Computed values

formula	space group	case	method	strain-induced change in total energy [meV atom⁻¹]	⟨σ$_∥$⟩ (tension positive) [GPa]
rhombohedral ordered Ge$_{0.6}$Si$_{0.4}$	#160	under biaxial strain of +3% in the (100) plane, other dimensions fixed	SevenNet-l3i5 (machine-learned potential)	20.11	4.442